Ga5Al3Se7S in P3m1, P substituting for Se (site 3 of 7), 3.57% P by DD-r²SCANH => theoretical gap between the highest occupied and lowest unoccupied levels 0.962 eV, net magnetic moment of the simulation cell (spin only) 1 Bohr magnetons, maximum atom-resolved spin moment 0.337 Bohr magnetons
Ti3Ag3S8 in R-3m, Sn substituting for Ti, 1 in 6 by BEEF-vdW => density of states within about 0.4 eV of the Fermi energy 0.335 states/eV per atom
Cs2PdS2 in Cmc21, (100) surface, 3.7 Å film by HSE12+SOC => theoretical bandgap energy 2.1 eV
PbHfO₃(112̄0) surface in R3̄, film 8.5 angstroms in thickness by vdW-DF2 (remark: doubtful: it includes the strain energy of another functional's geometry) => γ_surf 0.8 J/m2
Sc₃Sb₂S in P3̄m1 by GGA-PBEsol => elastic modulus C33 127.8 GPa, elastic modulus C44 68.10 GPa, isotropic Poisson ratio (VRH) 0.262, longitudinal wave velocity of the polycrystalline aggregate 5.221 km/s, transverse sound velocity v_t of the polycrystalline aggregate 2.963 km/s, Debye temperature from elastic constants 351.3 K
Zn₃STe₂ in Imm2 by r2SCAN meta-GGA => E_f -0.7 eV/atom
GaAl₂N₃ in I4̄m2, neutral point defect Ga_N (next to 2 Al and 2 Ga), 54-atom cell, μ_i = μ_i(pure element) by GGA-PBEsol => defect formation energy 8.8 eV
InMnVF₆(112̄0) surface in P312, film 8.2 angstroms in thickness by PBEsol+U => ionization energy 5.4 eV
Ba₂MgBi₂ in Cmc2₁ by optB86b-vdW => theoretical largest energy gap near the Fermi level 0.426 eV, theoretical gap between the highest occupied and lowest unoccupied levels 0.426 eV
NbOBrI₂ in C2, neutral point defect v_Br, 30-atom cell, μ_i = μ_i(pure element) by r²SCAN+D3(BJ)-ATM (remark: doubtful: it includes the strain energy of another functional's geometry) => defect formation energy 2.7 eV
LiCu₂Si(1 1 0) surface in Fm3̄m, film 8.0 angstroms in thickness by HSE06 hybrid DFT => density of states within about 0.2 eV of the Fermi energy 0.255 states/eV per atom
SrPd₄Bi₂ in I4/mcm by GGA-PBEsol => density of states within about 0.4 eV of the Fermi energy 0.491 states/eV per atom
Ta2Ru3 in I4/mmm by r2SCAN meta-GGA => volume per atom 16 Å3/atom
Pt4Pd3Ni in C2/m by r2SCAN meta-GGA => lattice parameter a 8.741 Å, b-axis length 3.871 Å, c-axis lattice parameter 7.772 Å
Zn₂TiO₄ in P4₃22, point defect Fe_Zn (4-fold site), sublattice concentration 1/8 by HSE06 hybrid DFT => lattice parameter a 6.023 Å, c-axis lattice parameter 8.384 Å, mean dopant–neighbour distance over the 4 closest atoms 2.003 Å, change in average atomic volume 0.417 %
MnAuAg(1 1 0) surface in I4mm, film 9.4 angstroms in thickness by HSE06 hybrid DFT => magnetic moment 1.6 μB per atom
Ta₂WB₂(1 0 0) surface in P4/mbm, film 15.2 angstroms in thickness by r2SCAN meta-GGA => γ_surf 3.9 J/m2
La₄AsN₃ in Pm3̄m by HSE06 hybrid DFT => theoretical bandgap energy 0.2 eV
NbTi₅C₆ in P3̄m1, point defect W_Ti (site 1 of 3), sublattice concentration 1/20 by vdW-DF (remark: doubtful: it includes the strain energy of another functional's geometry) => energy of substitution 1.2 eV
Ag₂Al(1 0 0) surface in C2/m, film 4.9 angstroms in thickness by PET-OMat-S (machine-learned potential) => γ_surf 0.8 J/m2
AlBP₂(1 0 0) surface in Pmn2₁, film 5.2 angstroms in thickness by r²SCAN+D3(BJ) => ionization energy 5.7 eV
Mn₃CoAl₄ in P4/mmm, point defect Cd_Al (12-fold site), sublattice concentration 1/16 by r2SCAN meta-GGA => energy of substitution 1.3 eV
Rb₂CoF₄(0 0 1) surface in I4/mmm, film 6.8 angstroms in thickness by GGA-PBEsol => γ_surf 0.1 J/m2
Ta₄AlB₁₀ in P6/mmm, point defect Nb_Ta (site 1 of 2), 8.33% Nb doping by r2SCAN meta-GGA => lattice parameter a 3.054 Å, c-axis lattice parameter 16.78 Å, mean dopant–neighbour distance over the 12 closest atoms 2.467 Å, change in average atomic volume 0.111 %